First-principles data

At the optB88-vdW level, a two-dimensional (2D) nanosheet of BiTaSe4 (uniaxial strain of +1% in the sheet plane, transverse to the shortest primitive vector) shows a density of states within about 0.2 eV of the Fermi level of 0.281 states/eV per atom, an energy relative to the unstrained cell of 0.747 meV/atom and a uniaxial stress, positive in tension of 0.561 N/m.
According to WC, NbTeF2 (P4/mmm) has a density of states within about 0.2 eV of the Fermi level of 0.565 states/eV per atom and a mean Fermi velocity of 4.699 10⁵ m/s.
At the PBE+D3(BJ) level, VSn2S3Se3 (No. 156) (-2.4% uniaxial strain parallel to [1-100]) shows a density of states within about 0.2 eV of the Fermi level of 0.221 states/eV per atom, a spin polarisation near the Fermi level of 72.47 %, a largest spin moment on one atom of 1.218 μB, an energy relative to the unstrained cell of 4.070 meV/atom and a uniaxial stress, positive in tension of -2.493 GPa.
According to rev-vdW-DF2, MoPtSe4 (No. 187) has a density of states within about 0.2 eV of the Fermi level of 0.524 states/eV per atom.